{"formula": "KZn4Sb3O12", "sg": "R3", "xc": "HSE06 hybrid DFT", "calculated least direct gap [eV]": 3.89, "calculated band gap with spin-orbit coupling [eV]": 3.70, "calculated least direct gap with spin-orbit coupling [eV]": 3.89}